First-principles data

Y3RhPd2InSn2 (space group Amm2), (110) face, 7.1 Å slab
functional: vdW-DF3-opt2
density of states within about 0.2 eV of the Fermi level: 0.555 states/eV per atom

Sr3NbAl2O9 (space group P-3m1), neutral strontium-on-aluminum antisite, 45-atom cell, μi = μi(pure element)
functional: r2SCAN-L
remark: doubtful: it includes the strain energy of another functional's geometry
formation energy: 7.8 eV

AsTeS2 (space group P1)
functional: PET-OMat-S+D3(BJ) (machine-learned potential)
remark: doubtful: it relaxed to a cell whose proportions differ from the given one's by over 8%
formation energy: -0.1 eV/atom

MgTiCuIn (space group P4mm)
functional: PET-OMat-S (machine-learned potential)
volume: 18 Å³/atom

L12 Co3Pd
functional: EAM (force field)
lowest optical phonon at the zone centre (negative if imaginary): 163.4 cm⁻¹

Zr3PtN (space group Cmcm), neutral zirconium vacancy defect (14-fold site), 30-atom cell, μi = μi(pure element)
functional: DFT-HSE06
remark: doubtful: it includes the strain energy of another functional's geometry
formation energy: 4.3 eV

CoNi3Cu4 (space group P-4m2), platinum dopant on a cobalt site, substitution level 1/4
functional: DFT (LDA)
density of states within about 0.4 eV of the Fermi level: 1.114 states/eV per atom
spin polarisation near the Fermi level: -46.26 %
net spin moment of the cell: 8.927 μB
largest spin moment on one atom: 1.617 μB

Mg6CoSn2 (space group P-62m)
functional: DFT-r2SCAN
density of states within about 0.4 eV of the Fermi level: 0.433 states/eV per atom

Nb6PdGa (space group Pm-3)
functional: DFT-r2SCAN
density of states within about 0.4 eV of the Fermi level: 1.179 states/eV per atom

LaAu10Ag2 (space group P-1), Li substituting for Ag, 1 in 4
functional: DFT-r2SCAN
density of states within about 0.4 eV of the Fermi level: 0.279 states/eV per atom

Ca3Cu2Zn2Sb4 (space group P-3m1)
functional: DFT-r2SCAN
lattice constant a: 4.442 Å
lattice constant c: 15.64 Å

Mg3Au2Zn (space group P4/mmm), (101) surface, 9.4 Å film
functional: DFT (LDA)
calculated band gap: 0.0 eV

InGa2As2Sb (space group Imm2), (100) face, 6.3 Å slab
functional: HSE03
electron affinity: 4.4 eV

CaLa4Ag5 (space group P4/mmm), (110) face, 7.8 Å slab
functional: HISS
density of states within about 0.2 eV of the Fermi level: 0.713 states/eV per atom

Ca2IrRhGa (space group C2)
functional: r2SCAN-L
density of states within about 0.4 eV of the Fermi level: 0.463 states/eV per atom

ordered Sn0.75Si0.25O2 (space group P3m1)
functional: DFT-HSE06
density: 2.832 g/cm³
mean distance to the nearest neighbour: 1.776 Å
lattice constant a: 5.924 Å
lattice constant c: 9.884 Å
mean distance from Si to its 4 nearest neighbours: 1.626 Å
mean distance from Sn to its 4 nearest neighbours: 1.899 Å

ordered BaSe0.25Te0.75 (space group Cmmm)
functional: AM05
elastic Debye temperature: 187.4 K

Al6NAsSb4 (space group C2), bismuth dopant on an antimony site (site 1 of 4), substitution level 1/16
functional: DFT-PBEsol
substitution energy: 0.6 eV

BaPtGa (space group P4/nmm), (100) surface, 6.9 Å film
functional: DFT-r2SCAN
mean distance to the nearest neighbour: 2.760 Å
distance between the film's outermost nuclei: 4.951 Å
shortest distance between two atoms: 2.479 Å

Cs2NaNbOF5 (space group I4mm), neutral F vacancy (next to 1 Na and 1 Nb), 30-atom cell
functional: DFT-PBEsol
remark: doubtful: the average over energy may be far from the value at the Fermi level itself, and can even change the other way
density of states within about 0.4 eV of the Fermi level: 0.380 states/eV per atom

FeCo7Ni2 (space group P3m1), zinc dopant on a cobalt site (site 3 of 7), Zn doping level: 14.3%
functional: DFT-HSE06
remark: doubtful: the run may have ended in a false, metastable or unconverged electronic or spin state
density of states within about 0.4 eV of the Fermi level: 0.326 states/eV per atom
spin polarisation near the Fermi level: -37.08 %
net spin moment of the cell: 15.45 μB
largest spin moment on one atom: 3.001 μB

CdZnO2 (space group Cm), Sn substituting for Cd (site 4 of 4), 1 in 8
functional: SG4
substitution energy: -0.5 eV

AgI (space group P6_3mc)
functional: DSH
calculated widest gap near the Fermi level: 3.323 eV
calculated gap between filled and empty levels: 3.323 eV
observed: AgI (phase not stated): band gap = 2.8 eV (298 K)

SnGeIn4Se8 (space group R3m), neutral selenium vacancy defect (next to 3 In and 1 Sn), 28-atom cell, μi = μi(pure element)
functional: r2SCAN+D3(BJ)
remark: doubtful: it includes the strain energy of another functional's geometry
formation energy: 0.8 eV

Ta2MoGa (space group P4/mmm), (110) surface, 4.7 Å film
functional: DFT-r2SCAN
work function: 4.9 eV

RuIr8, (110)-oriented film, approximately 12 Å thick, {100} in cubic notation
functional: DFT-PBEsol
work function: 5.6 eV

Ba2HfS2Se2 (space group I4/mmm), (100) face, 12.3 Å slab
functional: r2SCAN+rVV10
calculated band gap: 1.0 eV

Ni8In (space group I4/mmm), (100) face, 7.6 Å slab
functional: DFT-r2SCAN
work function: 4.2 eV

YbCuAs2 (space group P4/nmm), (100) face, 5.8 Å slab
functional: DFT-r2SCAN
work function: 4.5 eV

D023 ZrAl3 (space group I4/mmm), (100) surface, 4.0 Å film
functional: DFT-r2SCAN
work function: 3.9 eV
observed: ZrAl3 (phase not stated): work function = 3.31 eV (1400 K, approximate)

Ca2SCl2 (space group R-3m)
functional: MACE-MPA-0+D3(BJ) (machine-learned potential)
volume: 25 Å³/atom

Fe2PdNi6 (space group C2/m), (001) face, 14.3 Å slab
functional: DFT (LDA)
remark: doubtful: it includes the strain energy of another functional's geometry
surface energy: 3.5 J/m2